Simulation summary

Compound & Space group & System & Theory & Result \\
\hline
HfNbTi3C5 & I4mm & - & r2SCAN meta-GGA & lattice constant a 3.142 Å; lattice constant c 22.07 Å \\
tetragonal Ta$_5$W$_3$ & P4/mmm, #123 & - & r2SCAN meta-GGA & lattice constant a 3.242 Å; lattice constant c 13.02 Å \\
Mg5RhCu & C2/m & - & DFT (PBEsol) & lattice constant a 6.408 Å; lattice constant b 6.389 Å; lattice constant c 6.407 Å; density 3.646 g/cm³; mean distance to the nearest neighbour 2.727 Å; mean distance from Cu to its 12 nearest neighbours 2.991 Å \\
orthorhombic In$_2$Al$_2$NAs$_3$ & Amm2, #38 & - & r2SCAN meta-GGA & lattice constant a 4.012 Å; lattice constant b 7.858 Å; lattice constant c 11.05 Å \\
TeI4 & P-1 & - & rVV10 & lattice constant a 7.126 Å; lattice constant b 7.252 Å; lattice constant c 8.473 Å \\
tetragonal Fe$_6$PtPdNi$_2$ & P4mm, #99 & chromium dopant on an iron site (site 3 of 6), 16.7% Cr substitution & DFT (PBEsol) & lattice constant a 2.631 Å; lattice constant c 17.22 Å; mean distance from the doped site to its 12 nearest neighbours 2.577 Å; change in volume per atom -0.517 % \\
2H-molybdenum ditelluride & P6$_3$/mmc, #194 & calcium dopant on a molybdenum site, site fraction 1/8 & rev-vdW-DF2 & lattice constant a 3.564 Å; lattice constant c 14.28 Å; mean distance from the doped site to its 6 nearest neighbours 2.971 Å; change in volume per atom 3.316 % \\
monoclinic LiTlSSe & C2, #5 & - & r2SCAN meta-GGA & lattice constant a 8.312 Å; lattice constant b 11.80 Å; lattice constant c 5.800 Å \\
Si7C4Ge3 & P1 & P substituting for C (site 1 of 4), 1 in 8 & DFT (PBEsol) & lattice constant a 3.112 Å; lattice constant b 4.732 Å; lattice constant c 13.69 Å; mean distance from the doped site to its 4 nearest neighbours 2.281 Å; change in volume per atom 1.343 % \\
monoclinic CaZnF$_5$ & C2/c, #15 & cadmium dopant on a zinc site, site fraction 1/4 & r2SCAN meta-GGA & lattice constant a 9.062 Å; lattice constant b 6.458 Å; lattice constant c 7.799 Å; mean distance from the doped site to its 6 nearest neighbours 2.097 Å; change in volume per atom 3.550 % \\
rhombohedral Fe$_2$Co$_3$Ni$_2$ & R3m, #160 & - & r2SCAN meta-GGA & lattice constant a 2.488 Å; lattice constant c 43.09 Å; density 8.754 g/cm³; mean distance to the nearest neighbour 2.476 Å; shortest distance between two atoms 2.448 Å \\
Sr2MgPt2Sn3 & Cm & Cd substituting for Sn (site 3 of 3), 1 in 12 & r2SCAN meta-GGA & lattice constant a 11.50 Å; lattice constant b 4.453 Å; lattice constant c 7.694 Å; mean distance from the doped site to its 3 nearest neighbours 2.893 Å; change in volume per atom 0.122 % \\
CsO3Br & R3m & Cl substituting for Br, 1 in 9 & HSE06 hybrid DFT & lattice constant a 6.565 Å; lattice constant c 8.564 Å; mean distance from the doped site to its 3 nearest neighbours 1.482 Å; change in volume per atom -0.048 % \\
langasite-type Ca$_3$Al$_3$Si$_2$TaO$_{14}$ & - & germanium dopant on an aluminum site, site fraction 1/9 & HSE06 hybrid DFT & lattice constant a 8.021 Å; lattice constant c 4.965 Å; mean distance from the doped site to its 4 nearest neighbours 1.891 Å; change in volume per atom 0.950 % \\
orthorhombic La$_2$Ir$_4$RhGe$_3$ & C222, #21 & platinum dopant on an iridium site (site 1 of 3), site fraction 1/12 & r2SCAN meta-GGA & lattice constant a 5.992 Å; lattice constant b 5.991 Å; lattice constant c 10.43 Å; mean distance from the doped site to its 4 nearest neighbours 2.560 Å; change in volume per atom 0.250 % \\
cubic IrCo$_2$Ga & F$\bar{4}$3m, #216 & manganese dopant on a cobalt site (next to 4 Co and 4 Ir), site fraction 1/16 & DFT (PBEsol) & lattice constant a 5.813 Å; mean distance from the doped site to its 8 nearest neighbours 2.535 Å; change in volume per atom 0.356 % \\